Calculated properties

The band of the Si-O stretch of OH bonded to Si (mixed with the motion of the slab's own bonds; 4 modes per cell) at the reacting site before the step O-H* + SiH3(NiPr2) → O-SiH3* + HNiPr2 on amorphous SiO2 surface with 4.1 OH groups per nm² (supercell cross-section 1.5 nm²) was studied in DFT-PBEsol (remark: one small patch, and a learned potential made the glass), where its d_avg of the bonds involved in the stretching mode equals 1.628 Å.